MS2 predicts that HfZrB4 in P6/mmm (2 + 2 superlattice) has a D(E) averaged from about 0.4 eV below to about 0.4 eV above EF of 0.096 states/eV per atom.

MS2 gives CdHgTe2 in P4/mmm (1 + 1 superlattice) a D(E) averaged from about 0.4 eV below to about 0.4 eV above EF of 0.441 states/eV per atom.

DFT-r2SCAN gives Sr2AgHgBi2 in #156 (1/1 superlattice) (remark: doubtful: it relaxed to a cell whose proportions differ from the given one's by over 8%) a D(E) averaged from about 0.4 eV below to about 0.4 eV above EF of 0.389 states/eV per atom and a max. Γ phonon freq. (computed cell) of 127.1 1/cm.

DFT-PBEsol predicts that Ti2Fe2Ni2GaAl in P-4m2 has a D(E) averaged from about 0.4 eV below to about 0.4 eV above EF of 0.726 states/eV per atom, a degree of spin polarisation around EF of 11.50 % and a maximum local spin moment of 0.476 Bohr magnetons.